PBEsol gives titanium on the Co sublattice at the Σ11 (113)[1$\bar{1}$0] symmetric tilt grain boundary in fluorite CoSi$_2$ (number of solute atoms per unit GB area = 1.07 nm⁻²) (remark: not checked against measurements) a segregation energy at the most favourable site relative to the corresponding bulk CoSi$_2$ site, negative if bound of -2.51 eV.